Calculated properties

Ge2C3 (space group R3m), under 8 GPa pressure / GFN1-xTB (tight binding) / density of states within about 0.2 eV of the Fermi level: 0.175 states/eV per atom
Li6BiAs (space group P4/mmm) / LDA / volume: 15.7 Å³/atom
WTa3N4 (space group P2/m) / rSCAN / density of states within about 0.2 eV of the Fermi level: 0.342 states/eV per atom
La2PdCoSi4 (space group Amm2) / MACE-MPA-0 (machine-learned potential) / energy of formation: -0.71 eV/atom
CoFe (space group R-3m) / GGA-PBEsol / density of states within about 0.2 eV of the Fermi level: 1.264 states/eV per atom / mean Fermi velocity: 2.720 10⁵ m/s / spin polarisation near the Fermi level: -35.66 % / largest spin moment on one atom: 2.376 μB; vs expt.: CoFe (Pm-3m): ordered moment 2.9 μB (for Fe, ordered alloy, neutron diffraction and magnetometer)
Cs4LiAgV2O8 (space group Cm), under uniaxial strain of -1.5% in the [100] direction / GGA-PBEsol / volume: 19.2 Å³/atom
AgBiO2 (space group P63/mmc) / GGA-PBE / calculated smallest direct gap: 1.683 eV
TaTiC2 (space group P4/mmm) / r²SCAN / density of states within about 0.2 eV of the Fermi level: 0.276 states/eV per atom / mean Fermi velocity: 7.494 10⁵ m/s
Ge3Sn3N8 (space group P-6) / GGA-PBE / calculated band gap: 0.55 eV
SrPbTi2O6 (space group P4/mmm), -1% biaxial strain parallel to (001) / LDA / volume: 11.5 Å³/atom
Mo2Se3Te (space group P3m1), +1.6% biaxial strain parallel to (0001) / rev-vdW-DF2 / volume: 22.2 Å³/atom
W3Ni2 (space group I4/mmm) / EAM (force field) (remark: doubtful: it relaxed to a cell whose proportions differ from the given one's by over 8%) / volume: 14.3 Å³/atom
Ru5Rh (space group P-3m1), -1.2% biaxial strain parallel to (0001) / PBE+SOC / density of states within about 0.4 eV of the Fermi level: 0.935 states/eV per atom
Fe2InP (space group P2_1) / LAK (remark: doubtful: it includes the strain energy of another functional's geometry) / energy of formation: 0.38 eV/atom
WMoN2 (space group P3m1), P3m1 atomic arrangement with 6% mixed pairs / optB88-vdW / density of states within about 0.4 eV of the Fermi level: 0.398 states/eV per atom
GeSi2C2Sn (space group Imm2), +1.5% biaxial strain in the (010) plane, other dimensions held / GGA-PBEsol / density of states within about 0.2 eV of the Fermi level: 0.269 states/eV per atom / energy relative to the unstrained cell: 6.183 meV/atom / mean in-plane stress, positive in tension: 4.478 GPa
cubic K2SnBr6, -1.6% biaxial strain parallel to (001) / SevenNet-0 (machine-learned potential) / energy relative to the unstrained cell: 0.742 meV/atom / mean in-plane stress, positive in tension: -0.222 GPa
PbSi5N8 (space group F-43m) / GFN1-xTB (tight binding) / lowest optical phonon at the zone centre (negative if imaginary): 163.4 cm⁻¹
Ge2Sc2STe4 (space group Cm) / GGA-PBE (remark: doubtful) / hole mass (harmonic mean over directions): 0.444 m_e
Mn2Al2PbGe (space group P4mm) / MS2 / net moment: 0.58 μB/atom
Re3Co5 (space group Pmm2) / LDA / density of states within about 0.2 eV of the Fermi level: 1.116 states/eV per atom / spin polarisation near the Fermi level: -8.89 % / largest spin moment on one atom: 1.029 μB
MgZnO2 (space group P3m1), at 5 GPa / rigid-ion Morse (force field) / volume: 11.4 Å³/atom
PtNi3Si4 (space group Pm), +3.38% shear deformation between [100] and [010] / rVV10 / density of states within about 0.2 eV of the Fermi level: 0.326 states/eV per atom / energy relative to the unstrained cell: 4.505 meV/atom / shear stress: 3.208 GPa
CsSrF3 (space group Pm-3m) / WC / volume: 21.3 Å³/atom
MgSnO2 (space group P4_2mc) / r²SCAN / volume: 17.8 Å³/atom
Ge7Si5 (space group Cm) / Tersoff (force field) / volume: 21.5 Å³/atom
Zr2TiN3 (space group P2_1/m) / GGA-PBEsol / lattice constant a: 5.446 Å / lattice constant b: 3.149 Å / lattice constant c: 7.696 Å / density: 6.852 g/cm³ / mean distance to the nearest neighbour: 2.181 Å / β of the conventional cell: 90.05 °
RePt3SSe7 (space group P3m1) / SCAN (remark: doubtful: it includes the strain energy of another functional's geometry) / energy of formation: -0.36 eV/atom
Na3CuI4 (space group P-43m) / GGA-PBE / density: 3.275 g/cm³ / mean distance to the nearest neighbour: 2.826 Å / lattice constant a: 6.872 Å / mean distance from the I site to its first shell of neighbours: 2.666 Å
Mo3Ni (space group Pm-3m) / GGA-PBE (remark: doubtful: it includes the strain energy of another functional's geometry) / energy of formation: 0.12 eV/atom
MnTe (space group P6_3/mmc), +1.2% biaxial strain parallel to (0001) / r²SCAN / density of states within about 0.2 eV of the Fermi level: 0.881 states/eV per atom / mean Fermi velocity: 3.288 10⁵ m/s / spin polarisation near the Fermi level: -40.53 % / largest spin moment on one atom: 3.200 μB; vs expt.: unstrained MnTe (NiAs type, P63/mmc): ordered moment 5 μB (for Mn)
In4SeS3 (space group Pm) / LDA / energy of formation: -0.60 eV/atom